First-principles data

Zr4AuSnC2 [P-6m2], neutral H interstitial, 32-atom cell; v2-sregTM; density of states within about 0.4 eV of the Fermi level 0.510 states/eV per atom